transition-state theory on ωB97M-V//r2SCAN+rVV10 predicts that the reaction Cr(CO)6 → Cr(CO)5* + CO (neutral ligand's displacement) on hydroxylated (101) surface of α-cristobalite SiO<sub>2</sub>, 4.9 OH nm⁻², all single silanols (1.63 nm² slab cell) (remark: not checked against measurements) has a log10 of the reaction rate per free site in s⁻¹ from the gas at 1 Torr and 100 °C of -11.0, a log10 of the reaction rate per free site in s⁻¹ from the gas at 1 Torr and 200 °C of -8.2, a log10 of the reaction rate per free site in s⁻¹ from the gas at 1 Torr and 300 °C of -6.3, a log10 of the reaction rate per free site in s⁻¹ from the gas at 1 Torr and 400 °C of -5.0, a log10 of the rate coefficient in s⁻¹ for crossing the barrier out of the adsorbed state at 100 °C of -5.9 and a log10 of the rate coefficient in s⁻¹ for crossing the barrier out of the adsorbed state at 200 °C of -1.7.